Calculated properties

Crystal; System; Functional; Remark; Result
a Si vacancy near the interface of SiO2 on Si0.75Ge0.25(001) strained to Si; 8.9 Å into the Si0.75Ge0.25 from interface 2, at a site bonded to 1 Ge + 3 Si; DFT-HSE06; "one site in one model; a nearby site is lower; a lower state of another sort isn't counted; not converged with the cell's size; this method missed its lab check; includes rebonding"; "vertical charge transition level above the Si0.75Ge0.25 VBM (charge -1 → -2) 0.91 eV; structural relaxation energy after vertical charging, q = -1 to q = -2 0.31 eV; vertical charge transition level above the Si0.75Ge0.25 VBM (charge -2 → -1) 0.44 eV; structural relaxation energy after vertical charging, q = -2 to q = -1 0.15 eV; ΔQ (-1/-2) 3.7 amu^½ Å"
near-interface hydrogen interstitial in HfO2/SiO2/strained Si0.75Ge0.25(001) (lattice-matched in plane to Si); 0.7 Å into the amorphous SiO2 from interface 4, the lower (001) face of Si0.75Ge0.25 against SiO2, bonded to 1 O at charge +1, bonded to 1 Si at charge -1; DFT-HSE06; "one site in one model; one charge is only metastable; the defect moves or rebonds away from this site; not converged with the cell's size; its depth differs with its charge; this method missed its lab check; includes rebonding"; "vertical charge transition level above the Si0.75Ge0.25 VBM (charge 0 → -1) 0.87 eV; structural relaxation energy after vertical charging, q = 0 to q = -1 1.73 eV; ΔQ (0/-1) 22.2 amu^½ Å"